Computed values

ordered Ga₀.₈₇₅Al₀.₁₂₅As in F4̄3m, No. 216, Al-site Na, ordered phase of the alloy by r²SCAN → Bader charge of the Na atom (defect charge 0) 0.79 e, Bader charge of the Na atom (defect charge -1) 0.79 e, Bader charge of the Na atom (defect charge -2) 0.78 e